Computed values

Task: estimate the r2SCAN+rVV10 result for the band of the antisymmetric Si-Cl stretch of Cl bonded to Si (one mode per cell) at the reacting site after the step SiH2Cl2(g) → SiHCl2* + H* (at two bonded surface atoms (bare Si and bare Si)) on otherwise H-terminated Si(110) (1.3 nm² cell) (remark: not checked against measurements; this method's intensities are noisy on Si and Ge, and weak ones by twofold or more; the product may have lower forms).
Answer: integrated IR absorption intensity per cell, polarised along the surface normal 0.0 km/mol

Q: What does rev-vdW-DF2 give for the band of the symmetric C-H stretch of CH3 bonded to N (4 modes per cell) at the reacting site before the step O-H* + O-Hf(C5H5)(NMe2)2* → (O)2Hf(C5H5)(NMe2)* + HNMe2 (earlier: HfCp(NMe2)3 binds at O-H and loses NMe2 as HNMe2) on amorphous SiO2 with a surface OH density of 4.1 nm⁻² (1.5 nm² cell) (remark: not checked against measurements; one small patch, and a learned potential made the glass)?
A: The integrated IR absorption intensity per cell, polarised along the surface normal is 340 km/mol.